{"formula": "1H-CaAlSi(0001) surface", "sg": "P-6m2, hexagonal", "case": "Ca termination above AlSi and, on the other side, AlSi termination above Ca", "xc": "DFT-r2SCAN", "average surface energy of the two slab faces [J m⁻²]": 0.99, "average of the principal surface stresses (mean of both faces, tension positive) [N/m]": 1.1}
{"formula": "orthorhombic NdPS(001) surface", "sg": "Pnma, orthorhombic", "case": "S termination above S and Nd, from the bulk band edges", "xc": "DFT-r2SCAN", "remark": "4f levels left out", "electron affinity χ [eV]": 5.0}
{"formula": "tetragonal AgZn2InS4", "sg": "I-42m, tetragonal", "case": "Al-on-Zn substitution (Al_Zn)", "xc": "DD-RSH-CAM", "(0/+) charge transition level above the VBM [eV]": 2.72, "(0/+) charge transition level below the CBM [eV]": 0.03}
{"formula": "Cs2CdSn3Se8", "sg": "P212121", "case": "Ba on Cs's site, site 4a at 0.24 0.18 0.16, in the growth that favours it most", "xc": "r2SCAN+rVV10 with HSE06 band edges", "remark": "further charges may be stable", "formation energy (charge +1, Fermi level at VBM) [eV]": -0.47}
{"formula": "rhombohedral La2TeF4(10-11) surface", "sg": "R-3m, rhombohedral", "case": "F termination above La, from the bulk band edges", "xc": "DFT-HSE06", "electron affinity χ [eV]": 1.7}
{"formula": "trigonal Mg6Ir2Pd", "sg": "P-3m1, trigonal", "case": "neutral Pd vacancy (V_Pd), Pd-rich conditions", "xc": "DFT-r2SCAN", "E_f [eV]": 1.0}
{"formula": "InVO4-V(001) surface", "case": "O termination above O", "xc": "DFT-r2SCAN", "out-of-plane displacement of outer oxygen atoms (positive away from the slab centre) [Å]": -0.03}
{"formula": "InV0.5P0.5O4", "sg": "Cmcm, orthorhombic", "case": "substitutionally disordered alloy", "xc": "DFT-r2SCAN", "ΔEf [eV per atom]": -2.3}
{"formula": "Sn5Te6", "sg": "R-3m", "case": "Sn and Te on each other's sites, charge: 0", "xc": "r2SCAN+rVV10", "antisite pair formation energy (nearby sites) [eV]": 1.22}
{"formula": "orthorhombic Sr2YGaTe5(100) surface", "sg": "Cmc21, orthorhombic", "case": "Sr2YGaTe5 termination above Sr2YGaTe5", "xc": "r2SCAN+rVV10", "specific surface energy [J m⁻²]": 0.8}
{"formula": "monoclinic HfO2", "case": "Al–Cu defect pair (Al_Hf–Cu_i)", "xc": "DFT-HSE06", "remark": "shallow levels aren't counted", "most positive stable charge state [e]": 3, "minimum stable defect charge q [e]": -2}
{"formula": "orthorhombic K2TiO3", "sg": "Cmcm, orthorhombic", "case": "Cr-on-Ti substitution (Cr_Ti)", "xc": "DD-RSH-CAM", "(+/2+) charge transition level above the VBM [eV]": 0.06, "(+/2+) charge transition level below the CBM [eV]": 7.40, "(0/+) charge transition level above the VBM [eV]": 2.47, "(0/+) charge transition level below the CBM [eV]": 4.98, "(−/0) charge transition level above the VBM [eV]": 4.25, "(−/0) charge transition level below the CBM [eV]": 3.20}
{"formula": "monoclinic CaSb2F12", "sg": "C2, monoclinic", "xc": "r2SCAN+rVV10", "ΔEf [eV per atom]": -2.9}
{"formula": "Ag3SbSe2S2", "sg": "C2", "case": "N on S's site, in the growth that favours it most", "xc": "r2SCAN+rVV10 with HSE06 band edges", "ΔHf (EF = E_VBM + Eg/2) [eV]": 3.69}
{"formula": "β-Ga2O3", "sg": "C2/m", "case": "N on O's site next to Ti on Ga's site", "xc": "DFT-HSE06", "pair binding energy (positive if bound) for Fermi energy at mid-gap [eV]": 0.17, "pair binding energy (positive if bound) for Fermi energy at the conduction band edge [eV]": -0.11, "pair binding energy (positive if bound) for neutral defects [eV]": 1.60}
{"formula": "orthorhombic Y4C5", "sg": "Pbam, orthorhombic", "case": "dilute limit of P doping", "xc": "DFT-r2SCAN", "remark": "it replaces C", "solution enthalpy at the solid solubility limit [eV]": 0.89, "solute misfit volume [Å³ per solute atom]": 8.7}